| compound | space group | case | experiment | functional | remark | surface energy [J/m²] |
|---|---|---|---|---|---|---|
| α-cristobalite-like carbon dioxide (001) surface | - | 7.0 Å thick | - | DFT-PBEsol | - | -0.45 |
| Cd3In | Immm | (010) surface, 5.5 Å film | - | PET-OMAD-S (machine-learned potential) | - | 0.37 |
| ordered Ga₀.₅In₀.₅As₀.₅Sb₀.₅ (11-20) surface | No. 156 | 8.6 Å thick | - | PET-OMat-S (machine-learned potential) | - | 0.38 |
| Ag2 O2 Pd1 (010) surface | No. 71 | 9.1 Å thick | - | MACE-MPA-0 (machine-learned potential) | - | 0.68 |
| tantalum phosphide (TaP) | No. 109 | (110) face, 5.9 Å thick | - | PET-MAD-S 1.6+D3(BJ) (machine-learned potential) | - | 2.70 |
| B4 magnesium oxide (10-10) surface | - | 11.4 Å thick | MgO (Fm-3m): mean surface energy = 1.2 J/m² (approximate experimental value) | DFT (LDA) | doubtful: it includes the strain energy of another functional's geometry | 1.49 |
| chalcopyrite MgSiAs2 | I-42d | (110) surface, 6.3 Å film | - | DFT (r2SCAN) | doubtful: it includes the strain energy of another functional's geometry | 0.76 |
| Mo2 Nb1 W1 (010) surface | No. 65 | 6.7 Å thick | - | PET-OMat-S (machine-learned potential) | - | 2.79 |
| Al2CTe | R3m | (11-20) surface, 3.6 Å film | - | WC | doubtful: it includes the strain energy of another functional's geometry | 0.61 |
| Ag1 Se1 (010) surface | No. 15 | 6.2 Å thick | - | DFT-PBEsol | doubtful | 0.72 |
| ordered Mg₀.₅Hg₀.₅Se (11-20) surface | No. 160 | 4.3 Å thick | - | r²SCAN+D3(BJ) | doubtful: it includes the strain energy of another functional's geometry | 0.40 |
| indium nitride (InN) | - | (11-20) face, 8.8 Å thick | - | RPBE | doubtful: it includes the strain energy of another functional's geometry | 1.14 |
| Pd1 Se1 Te1 (010) surface | No. 12 | 5.9 Å thick | - | DFT-PBE | - | 0.53 |
| B11 TiCu (101) surface | - | 11.1 Å thick | - | DFT (r2SCAN) | - | 2.40 |
| Mo1 W2 (001) surface | No. 139 | 9.5 Å thick | - | PET-OMat-S (machine-learned potential) | - | 3.88 |
| tungsten diphosphide (WP₂) | No. 12 | (100) face, 3.7 Å thick | - | DFT (r2SCAN) | doubtful: it includes the strain energy of another functional's geometry | 1.58 |